Computed values

Calculations on orthorhombic Fe₃PdB₂ [Fmm2, No. 42] with HISS yield a volume per atom of 10 Å³/atom. With HSE06, we obtain for YPd2Al3 [P6/mmm] (+1.5% biaxial strain in the (10-10) plane) a N(E) within ~0.2 eV of EF of 0.362 states/eV per atom, a ΔE vs. the undeformed cell of 5.770 meV per atom and a mean in-plane normal stress in the tension-positive convention of 3.470 GPa. With PET-OMat-S (machine-learned potential), we obtain for PdNiGa [P4/nmm] a G_VRH of 36.49 GPa, a Hill-averaged Young's modulus of 101.2 GPa, a second-order elastic constant C11 of 169.6 GPa, a second-order elastic constant C12 of 144.7 GPa, a second-order elastic constant C13 of 122.5 GPa and a second-order elastic constant C33 of 221.9 GPa. Calculations on orthorhombic Ge₂Si₅C [Cmm2, No. 35] with WC yield a N(E) within ~0.2 eV of EF of 0.065 states/eV per atom. With TPSS, we obtain for trigonal RbNaPH [P3m1, No. 156] a calculated band gap of 1.2 eV. With PET-OMAD-S (machine-learned potential), we obtain for trigonal LiAlSe₂ [P3̄m1, No. 164] a bulk modulus B of 55 GPa. With HSE06, we obtain for LaLuS2 [R-3m] a N(E) within ~0.2 eV of EF of 0.317 states/eV per atom and a mean magnitude of the group velocity on the Fermi surface of 7.201 10⁵ m/s. Calculations on tetragonal MoRh [P4/mmm, No. 123] with r²SCAN yield a N(E) within ~0.2 eV of EF of 0.490 states/eV per atom, a mean magnitude of the group velocity on the Fermi surface of 7.578 10⁵ m/s, a G_VRH of 153.7 GPa, a Hill-averaged Young's modulus of 391.8 GPa, a second-order elastic constant C11 of 572.6 GPa and a second-order elastic constant C12 of 97.36 GPa.